1. CaTiS3 in Pnma, holes: r2SCAN with spin–orbit coupling (remark: The undoped crystal's own electrons and holes change the coefficient by 10 μV/K or more up to 10¹⁸ per cm³ at 600 K and up to 10¹⁹ at 900 K, and the second set's often at heavier doping and lower temperature too. Those values, of which some even have their sign reversed, hang on the gap, and on giving electrons and holes the same relaxation time. r2SCAN usually makes a gap too narrow. HSE06 gives these bands a gap of 1.00 eV) S (600 K, doping 1e+18 cm⁻³) 364 μV K⁻¹, S (600 K, doping 1e+19 cm⁻³) 330 μV K⁻¹, S (600 K, doping 1e+20 cm⁻³) 177 μV K⁻¹, S (600 K, doping 1e+21 cm⁻³) 89 μV K⁻¹